| crystal | system | functional | remark | segregation energy at the most favourable site relative to the corresponding bulk RuAl site, negative if bound [eV] |
|---|---|---|---|---|
| Cl substituting for Al at the Σ3 (111)[1-10] symmetric tilt grain boundary in CsCl-type RuAl | 1.62 solute atoms per nm² | RPBE | not checked against measurements | -1.00 |